monoclinic Bi$_7$MoS$_{48}$Sb$_{24}$ [Cm, monoclinic] was studied in r2SCAN+rVV10, where its crystallographic density D$_x$ equals 5.03 g cm⁻³, its ΔE vs. competing phases equals 48 meV atom⁻¹ and its atomization energy per atom equals 3.31 eV/atom.
tetragonal Al$_6$Mn$_2$Ru$_3$ [I4/mmm, tetragonal] was studied in r2SCAN, where its crystallographic density D$_x$ equals 6.37 g cm⁻³, its atomization energy per atom equals 4.78 eV/atom and its density of states at the Fermi level equals 0.534 per eV per atom.
KBaVO4 [Pnma] was studied in r2SCAN+rVV10, where its crystallographic density D$_x$ equals 4.16 g cm⁻³, its ΔE vs. competing phases equals -23 meV atom⁻¹ and its atomization energy per atom equals 5.70 eV/atom.
rhombohedral Fe$_2$Ni$_7$Tb$_3$ [R$\bar{3}$m, rhombohedral] was studied in r2SCAN, where its crystallographic density D$_x$ equals 9.54 g cm⁻³, its ΔE vs. competing phases equals 10 meV atom⁻¹ and its density of states at the Fermi level equals 0.60 per eV per atom.
Within r2SCAN, rhombohedral As$_3$Sn$_4$ [R$\bar{3}$m, rhombohedral] is found to have a crystallographic density D$_x$ of 6.53 g cm⁻³, a ΔE vs. competing phases of 14 meV atom⁻¹, an atomization energy per atom of 3.15 eV/atom and a density of states at the Fermi level of 0.28 per eV per atom.
In8CrSi7O28 [Cm] was studied in B3LYP, where its crystallographic density D$_x$ equals 4.93 g cm⁻³ and its ΔE vs. competing phases equals 8 meV atom⁻¹.
Within r2SCAN, orthorhombic Hf$_4$O$_{32}$OsSr$_{23}$ [Cmmm, orthorhombic] is found to have a crystallographic density D$_x$ of 5.58 g cm⁻³, a ΔE vs. competing phases of 100 meV atom⁻¹ and an atomization energy per atom of 5.80 eV/atom.
tetragonal CsPSr [P4/nmm, tetragonal] was studied in r2SCAN, where its crystallographic density D$_x$ equals 3.56 g cm⁻³, its ΔE vs. competing phases equals -63 meV atom⁻¹ and its atomization energy per atom equals 2.87 eV/atom.
hexagonal GaN$_2$Y$_3$ [P6$_3$/mmc, hexagonal] was studied in HSE06, where its crystallographic density D$_x$ equals 5.61 g cm⁻³ and its ΔE vs. competing phases equals 104 meV atom⁻¹.
LaRhS3 [Pnma] was studied in r2SCAN, where its crystallographic density D$_x$ equals 5.73 g cm⁻³, its ΔE vs. competing phases equals 8 meV atom⁻¹ and its atomization energy per atom equals 5.21 eV/atom.
cubic Ni$_{27}$Si$_{26}$V [Pm$\bar{3}$m, cubic] was studied in r2SCAN, where its crystallographic density D$_x$ equals 6.62 g cm⁻³, its ΔE vs. competing phases equals 222 meV atom⁻¹, its atomization energy per atom equals 4.92 eV/atom and its density of states at the Fermi level equals 0.28 per eV per atom.
cubic GeSi$_7$ [I$\bar{4}$3m, cubic] was studied in r2SCAN+rVV10, where its crystallographic density D$_x$ equals 2.75 g cm⁻³, its ΔE vs. competing phases equals 3 meV atom⁻¹ and its atomization energy per atom equals 4.72 eV/atom.